Computed values

crystal & space group & system & method & result \\
\hline
ordered Mg$_{0.5}$Zn$_{0.5}$O & #26 & point defect $\mathrm{Ru_{Zn}}$, ordered phase of the alloy & DFT (r2SCAN) & nearest-neighbor Ru-O distance (charge state +3) 1.81 angstrom; displacement of Ru from the lattice site in charge state +3 0.31 angstrom; nearest-neighbor Ru-O distance (charge state +2) 1.89 angstrom; displacement of Ru from the lattice site in charge state +2 0.36 angstrom; nearest-neighbor Ru-O distance (charge state 0) 2.06 angstrom; displacement of Ru from the lattice site in charge state 0 0.32 angstrom \\
ZrSiO4 & I41/amd & Ru on Zr's site & DD-RSH-CAM & nearest-neighbor Ru-O distance (charge state -1) 2.20 angstrom; displacement of Ru from the lattice site in charge state -1 0.00 angstrom; nearest-neighbor Ru-O distance (charge state -2) 2.26 angstrom; displacement of Ru from the lattice site in charge state -2 0.00 angstrom; nearest-neighbor Ru-O distance (charge state -4) 2.11 angstrom; displacement of Ru from the lattice site in charge state -4 0.74 angstrom \\